α-cristobalite SiO2(101) with 4.9 single silanols per nm², C atom (in C8H12Ir; bonded to H, 2 C and Ir; one of 4 alike) of the adsorbed product of the step O-H* + Ir(EtCp)(cod) → O-Ir(cod)* + EtCpH (cod = 1,5-cyclooctadiene), coverage 0.61 per nm²; r²SCAN on r²SCAN+rVV10 geometries (remark: the product may have lower forms); C Bader charge (ground state) -0.08 e; final-state Bader charge of C, including the core-hole charge -1.10 e; gain in QTAIM electron population of the adsorbate due to the core hole (exaggerates the charge transfer) 0.14; spread of the C 1s initial-state shifts across like atoms (highest minus lowest) 0.09 eV
pristine Ru(0001), C atom (in C6H18N3Si; bonded to 3 H and N; C-N 1.48 Å; one of 5 alike) of reacted SiH(NMe2)3 (split into C6H18N3Si (on Ru) and H (on Ru)), coverage 0.99 per nm²; r²SCAN on r²SCAN+rVV10 geometries (remark: other products may be lower); C Bader charge (ground state) 0.28 e; final-state Bader charge of C, including the core-hole charge -0.80 e; gain in QTAIM electron population of the adsorbate due to the core hole (exaggerates the charge transfer) 0.55; spread of the C 1s initial-state shifts across like atoms (highest minus lowest) 0.17 eV